DFT results

DFT-HSE06 gives rhombohedral Ti₁₂Zr₄PbBa₁₅O₄₈ in R3m, #160 a volume of 13.4 Å³ per atom.